DFT results

r2SCAN meta-GGA gives Li2Mn3Te2O12 in R-3 a maximum local moment m_max of 4.20 Bohr magnetons, a μ_0M of 0.00 T and a lowest energy among non-FM spin configurations, referenced to FM of -11 meV per magnetic atom.